Computed values

Task: estimate the PBEsol result for AlPtTa3Nb3 (R3, No. 146) (+1.5% biaxial strain in the (0001) plane).
Answer: V/N 17 A^3/atom

Q: What does PBEsol give for NbAlPb2O6 (P4/mmm, No. 123)?
A: The calculated minimum direct band gap is 0.810 eV.

Q: What does PBEsol give for ZrTeSe5 (Amm2)?
A: The V/N is 32 A^3/atom.

Q: What does LDA give for ordered Hf0.25Zr0.75O2 (C222, No. 21) (+3% biaxial strain in the (100) plane)?
A: The calculated bandgap energy is 4.0 eV.